cubic Pd2KH [Fd-3m, no. 227] / HSE06 hybrid DFT / calculated band gap: 0.9 eV
orthorhombic CuLi4NI2 [Immm, no. 71] / HSE06 hybrid DFT / formation energy: -0.8 eV atom⁻¹
monoclinic PbSnK4Se2Te2 [Pm, no. 6] / DFT (PBEsol) / electron band mass: 0.35 m_e
orthorhombic AlGaAsSb [Pmm2, no. 25], -0.8% biaxial strain in the (001) plane / SG4 / average volume per atom: 25 A^3/atom
Ta2TiGeSi5 [C2] / DFT (PBEsol) (remark: without LO-TO splitting) / maximum zone-center phonon frequency (no LO-TO splitting): 401 cm⁻¹
tetragonal BiCu2LaO2Se2 [P4mm, no. 99] / DFT-LDA / average volume per atom: 17 A^3/atom
rhombohedral Ga7NP3Sb3 [R3m, no. 160] / PET-OMat-S (machine-learned potential) / bulk elastic modulus: 57 GPa
D019 WCo3 [P63/mmc], -1.5% biaxial strain in the (10-10) plane / r2SCAN+rVV10 / calculated band gap: 0.0 eV
tetragonal AlZn2AuTe4 [I-42m, no. 121], on the lattice of AgZn2AlTe4 / PET-OMat-S (machine-learned potential) (remark: without LO-TO splitting) / maximum zone-center phonon frequency (no LO-TO splitting): 294 cm⁻¹
rhombohedral Al2In3P2As3 [R3m, no. 160], -1% biaxial strain in the (0001) plane / DFT (PBEsol) / softest optical mode frequency at q = 0 (negative if unstable): 33.90 cm⁻¹
cubic Cu3Pt [Pm-3m, no. 221], +2.4% biaxial strain in the (001) plane, other dimensions held / r2SCAN meta-GGA / mean nearest-neighbour distance: 2.636 Å / d_min(Pt–first shell): 2.636 Å / maximum first-shell bond length around platinum: 2.667 Å
BaHfS3 [R-3c] / MACE-MPA-0 (machine-learned potential) / single-crystal elastic constant C11: 87.03 GPa / single-crystal elastic constant C12: 88.12 GPa / single-crystal elastic constant C13: 47.90 GPa / single-crystal elastic constant C33: 103.1 GPa / single-crystal elastic constant C44: -28.56 GPa
monoclinic ZnLiRbS2 [C2/c, no. 15] / r2SCAN meta-GGA / average distance from the Li site to its 4 nearest neighbors: 2.477 Å
tetragonal Al4Nb2Y [I4/mmm, no. 139] / TPSS / average volume per atom: 18 A^3/atom
tetragonal RuK2O2Cl4 [I4/mmm, no. 139] / MACE-MPA-0 (machine-learned potential) / bulk elastic modulus: 12 GPa
tetragonal ReFeNb10 [I4/mmm, no. 139] / PBEsol+SOC / DOS within ~0.4 eV of E_F: 0.993 states/eV per atom / maximum local spin moment: 1.199 Bohr magnetons / largest magnitude of the atomic orbital moment μ_L: 0.039 Bohr magnetons